Calculated properties

N at the Σ3 (112)[1-10] symmetric tilt grain boundary in fcc Rh, one solute atom per 0.71 nm²
functional: RPBE
remark: the same calculation in r2SCAN missed its lab check
E_seg at the most stable segregation site, relative to an interstitial site in bulk Rh (negative if bound): -0.65 eV